When tris(methylcyclopentadienyl)yttrium adsorbed on non-crystalline SiO$_{2}$ with 4.1 surface OH groups per square nanometer (1.45 nm² surface unit cell) is calculated with transition-state theory on rev-vdW-DF2//r2SCAN+rVV10 (remark: not checked against measurements; one patch of a glass that a learned potential made; the slab has a lower form), the Arrhenius E$_{des}$ for intact molecular desorption at 250 °C is 1.13 eV, the log10(k$_{des}$/s⁻¹) for molecular desorption at 150 °C is 6.0, the log10(k$_{des}$/s⁻¹) for molecular desorption at 250 °C is 8.6, the log10(k$_{des}$/s⁻¹) for molecular desorption at 350 °C is 10.3 and the log10(k$_{des}$/s⁻¹) for molecular desorption at 450 °C is 11.5.

When tricarbonyl(trimethylenemethane)ruthenium adsorbed on a full inhibitor layer of diethyl sulfide (bound by Et2S → C2H5S* + C2H5*; 2.5 per nm²) on bare Ru(0001) (1.57 nm² cell) is calculated with transition-state theory on rev-vdW-DF2//r2SCAN+rVV10 (remark: not checked against measurements; with estimated vibrations), the Arrhenius E$_{des}$ for intact molecular desorption at 250 °C is 0.47 eV, the log10(k$_{des}$/s⁻¹) for molecular desorption at 150 °C is 11.9 and the log10(k$_{des}$/s⁻¹) for molecular desorption at 250 °C is 13.0.

We ran transition-state theory on r2SCAN+rVV10 on (1,3-cyclohexadiene)(p-cymene)ruthenium adsorbed on a full inhibitor layer of bis(dimethylamino)dimethylsilane (bound by SiMe2(NMe2)2 → SiC4H12N* + C2H6N*; 1.1 per nm²) on TiN(100) (clean surface) (1.78 nm² surface unit cell) (remark: not checked against measurements; with estimated vibrations) and found that its Arrhenius E$_{des}$ for intact molecular desorption at 250 °C is 0.73 eV, its log10(A$_{des}$ / s⁻¹) for molecular desorption at 250 °C is 18.9, its log10(k$_{des}$/s⁻¹) for molecular desorption at 150 °C is 10.2, its log10(k$_{des}$/s⁻¹) for molecular desorption at 250 °C is 11.9 and its log10(k$_{des}$/s⁻¹) for molecular desorption at 350 °C is 13.0.

We ran transition-state theory on optB88-vdW//r2SCAN+rVV10 on Si(NCO)4 adsorbed on a full inhibitor layer of butanethiol (bound by BuSH → C4H9S* + ½ H2; 6.1 per nm²), less one molecule per cell, on bare Cu(111) slab (1.48 nm² surface unit cell) (remark: not checked against measurements; with estimated vibrations) and found that its Arrhenius E$_{des}$ for intact molecular desorption at 250 °C is 0.83 eV, its log10(k$_{des}$/s⁻¹) for molecular desorption at 150 °C is 7.8, its log10(k$_{des}$/s⁻¹) for molecular desorption at 250 °C is 9.7 and its log10(k$_{des}$/s⁻¹) for molecular desorption at 350 °C is 11.0.

When bis(cyclopentadienyl)ruthenium adsorbed on Si(100)-2×1 fully covered by H–Si–Si–OH dimers with the same orientation along the row (1.18 nm² surface unit cell) is calculated with transition-state theory on ωB97M-V//r2SCAN+rVV10 (remark: not checked against measurements), the Arrhenius E$_{des}$ for intact molecular desorption at 250 °C is 0.79 eV, the log10(k$_{des}$/s⁻¹) for molecular desorption at 150 °C is 7.2, the log10(k$_{des}$/s⁻¹) for molecular desorption at 250 °C is 9.0, the log10(k$_{des}$/s⁻¹) for molecular desorption at 350 °C is 10.2 and the log10(k$_{des}$/s⁻¹) for molecular desorption at 450 °C is 11.1.

When MoF6 adsorbed on a full inhibitor layer of butanal (bound by butanal → C4H7O* + ½ H2; 4.0 per nm²), less one molecule per cell, on bare W(110) slab (1.48 nm² surface unit cell) is calculated with transition-state theory on rev-vdW-DF2//r2SCAN+rVV10 (remark: not checked against measurements; with estimated vibrations), the Arrhenius E$_{des}$ for intact molecular desorption at 400 °C is 2.44 eV, the log10(k$_{des}$/s⁻¹) for molecular desorption at 250 °C is -7.0, the log10(k$_{des}$/s⁻¹) for molecular desorption at 400 °C is -1.7 and the log10(k$_{des}$/s⁻¹) for molecular desorption at 550 °C is 1.6.

We ran transition-state theory on optB88-vdW//r2SCAN+rVV10 on Mo(CO)6 adsorbed on aminated m-HfO$_{2}$(001) with 3.8 bridging NH$_{2}$/nm² and 3.8 bridging OH/nm² (1.06 nm² surface unit cell) (remark: not checked against measurements; the slab has a lower form) and found that its Arrhenius E$_{des}$ for intact molecular desorption at 250 °C is 0.55 eV, its log10(k$_{des}$/s⁻¹) for molecular desorption at 150 °C is 10.3, its log10(k$_{des}$/s⁻¹) for molecular desorption at 250 °C is 11.6, its log10(k$_{des}$/s⁻¹) for molecular desorption at 350 °C is 12.5 and its log10(k$_{des}$/s⁻¹) for molecular desorption at 450 °C is 13.0.